With LDA, we obtain for CoNiGeSi (Pm) a smallest first-neighbour distance of nickel of 2.236 Å and a largest Ni–ligand distance in the first coordination shell of 2.774 Å.